Computed values

| Crystal | Space group | Case | Functional | Remark | Result |
|---|---|---|---|---|---|
| L10 IrNb | - | under uniaxial strain of -0.5% in the [100] direction | PBEsol+DMFT | - | maximum long-time d-shell magnetic moment in the paramagnetic phase 0.095 Bohr magnetons; largest equal-time local magnetic moment of any d shell 1.714 Bohr magnetons; m*/m_band 1.074 |
| PdK2ClBr3 | Amm2, #38 | - | PBEsol+DMFT | - | maximum long-time d-shell magnetic moment in the paramagnetic phase 0.000 Bohr magnetons; largest equal-time local magnetic moment of any d shell 0.803 Bohr magnetons |
| NiInGe | F-43m | - | PBEsol+DMFT | - | maximum long-time d-shell magnetic moment in the paramagnetic phase 0.008 Bohr magnetons; largest equal-time local magnetic moment of any d shell 0.958 Bohr magnetons; m*/m_band 1.097 |
| Pd6VTiSc4 | C2/m, #12 | - | PBEsol+DMFT | - | maximum long-time d-shell magnetic moment in the paramagnetic phase 3.323 Bohr magnetons; largest equal-time local magnetic moment of any d shell 3.523 Bohr magnetons |
| Pt3Mn6WMo2 | C2/m, #12 | - | PBEsol+DMFT | - | maximum long-time d-shell magnetic moment in the paramagnetic phase 1.140 Bohr magnetons; largest equal-time local magnetic moment of any d shell 2.310 Bohr magnetons; m*/m_band 2.394 |
| Mn2CuAgO4 | P-6m2, #187 | - | PBEsol+DMFT | not the ground state | maximum long-time d-shell magnetic moment in the paramagnetic phase 3.885 Bohr magnetons; largest equal-time local magnetic moment of any d shell 3.966 Bohr magnetons |
| AlV | Cmmm, #65 | - | PBEsol+DMFT | - | maximum long-time d-shell magnetic moment in the paramagnetic phase 0.256 Bohr magnetons; largest equal-time local magnetic moment of any d shell 1.879 Bohr magnetons; m*/m_band 1.318 |
| AlNiCoNb | F-43m, #216 | under uniaxial strain of +2% in the [111] direction | PBEsol+DMFT | - | maximum long-time d-shell magnetic moment in the paramagnetic phase 0.481 Bohr magnetons; largest equal-time local magnetic moment of any d shell 1.724 Bohr magnetons; m*/m_band 1.572 |